Computed values

| Crystal | Symmetry | System | Method | N(E) within ~0.4 eV of E$_{F}$ [states/eV per atom] |
|---|---|---|---|---|
| TiHfZrTaSe8 | Cm | at 2 GPa | optB88-vdW | 0.369 |